First-principles data

compound & space group & case & functional & remark & result \\
\hline
GaV2C MAX phase & - & (10-10) slab, half a plane of C termination above V2Ga & r2SCAN & - & direction-averaged surface stress (tensile positive) 1.0 N/m \\
Ni20Ta3B6 & Fm-3m & dilute oxygen incorporated on the boron sublattice (O_B) & r2SCAN & - & ΔH_soln (at solute saturation) 4.10 eV; misfit volume ΔV 2.9 Å³ per solute atom \\
Y2SrO4 & Cmcm & strontium interstitial (Sr_i) & HSE06 & further charges may be stable & (+/2+) thermodynamic transition level above the valence band edge 4.58 eV; (+/2+) thermodynamic transition level below the conduction band edge 0.12 eV; (0/+) thermodynamic transition level above the valence band edge 4.67 eV; (0/+) thermodynamic transition level below the conduction band edge 0.03 eV \\
ordered Fe3Ge0.5Si0.5 & P4/mmm & (101) slab, 2 Fe termination above 2 Fe and GeSi and, on the other side, 2 Fe termination above GeSi & r2SCAN & - & surface energy γ̄ (mean of top and bottom surfaces) 2.21 J/m2; isotropic part of the mean tensile surface stress 1.2 N/m \\
FeHfSi2 & Immm & (011) slab, half a plane of Hf termination above Si & r2SCAN & - & electron work function 4.27 eV \\
orthorhombic ZnGeN2 & Pna21 & self-trapped hole polaron & r2SCAN & no self-trapped carrier was found & polaron binding energy 0.00 eV \\
Al5Zn3 & P4/mmm & (001) slab, half a plane of Zn termination above Zn and Al & r2SCAN & - & displacement of surface zinc atoms away from the middle of the slab -0.42 angstrom \\
BaSrAs2 & P-62m & (11-20) surface, ending in half a plane of Sr over 2 Ba, from the bulk band edges & r²SCAN+rVV10 & - & IP 2.71 eV \\
BiAgF4 & P4/mmm & (101) slab, F termination above F and AgBi, from the bulk band edges & r2SCAN & - & conduction band minimum below the vacuum level 4.12 eV \\
CdZnTe (Cd fraction 0.114) & F-43m & randomly substituted solid solution & r²SCAN+rVV10 & - & mean atomic volume 28.8 A^3/atom \\
Ni4MgCa & F-43m & (111) slab, Ni termination above Mg & r2SCAN & - & electron work function 3.64 eV \\
GaN & - & complex of scandium incorporated on the gallium sublattice and fluorine incorporated on the nitrogen sublattice (Sc_Ga–F_N) & HSE06 & - & metastable (+/2+) thermodynamic transition level above the valence band edge 2.73 eV; metastable (+/2+) thermodynamic transition level below the conduction band edge 0.47 eV; metastable (0/+) thermodynamic transition level above the valence band edge 2.42 eV; metastable (0/+) thermodynamic transition level below the conduction band edge 0.77 eV \\
high-temperature clinoenstatite (MgSiO3) & C2/c & interstitial Si & r²SCAN with HSE06 band edges & further charges may be stable & 300 K emission peak width (FWHM) for capture of a VBM hole by the 0 charge state 0.80 eV \\
WSeS & P-6m2 & interstitial H, in the growth that favours it most & r²SCAN+rVV10 with HSE06 band edges & - & formation energy (EF = Eg/2) 1.38 eV \\
InScS2 & P63/mmc & (0001) slab, half a plane of In termination above S, from the bulk band edges & HSE06 & - & conduction band minimum below the vacuum level 3.39 eV \\
BaMo0.2Zr0.8(PO4)2 & C2/m & randomly substituted solid solution & HSE06 & - & calculated energy band gap 2.05 eV \\